Calculated properties

KGaThBr6 [P-31c]
functional: r²SCAN+rVV10
mean Bader charge (K): 0.86 e
mean Bader charge (Ga): 0.69 e
mean Bader charge (Th): 2.45 e
mean Bader charge (Br): -0.67 e

magnetoplumbite-type lead hexaaluminate
functional: r²SCAN
mean Bader charge (Pb): 1.44 e
mean Bader charge (Al): 2.58 e
mean Bader charge (O): -1.71 e

C32H32N2O2 [P-1]
functional: r²SCAN+rVV10
mean Bader charge (C): 0.12 e
mean Bader charge (H): 0.04 e
mean Bader charge (O): -1.16 e
mean Bader charge (N): -1.30 e

ScZrNi2 [Amm2]
functional: r²SCAN
mean Bader charge (Sc): 1.50 e
mean Bader charge (Zr): 1.37 e
mean Bader charge (Ni): -1.44 e

BaMgZn2Al [I4mm]
functional: r²SCAN
mean Bader charge (Ba): 1.17 e
mean Bader charge (Mg): 1.15 e
mean Bader charge (Zn): -1.10 e
mean Bader charge (Al): -0.12 e

FeNiP6 [C2/m]
functional: r²SCAN
mean Bader charge (Fe): 0.31 e
mean Bader charge (Ni): 0.17 e
mean Bader charge (P): -0.08 e

Ag2PdF8 [P21/c]
functional: r²SCAN
mean Bader charge (Ag): 1.32 e
mean Bader charge (Pd): 1.90 e
mean Bader charge (F): -0.57 e

Cm3Si2S8I [C2/c]
functional: r²SCAN
mean Bader charge (Cm): 1.92 e
mean Bader charge (Si): 2.73 e
mean Bader charge (S): -1.33 e
mean Bader charge (I): -0.58 e